Computed values

We ran r²SCAN+rVV10 on AlCl3 on the bare, symmetric-dimer (2×1)-reconstructed diamond(100) surface (adsorbed as the whole molecule, 0.99 per square nanometre) (remark: a lower magnetic state wasn't used; partly dissociated, with a bond stretched by over 18%) and found that its d<sub>min</sub>(Al_ads-C_surf) is 1.98 Å, its d<sub>min</sub>(Cl_ads-C_surf) is 1.84 Å and its largest Al-Cl bond length change upon adsorption is 0.489 Å.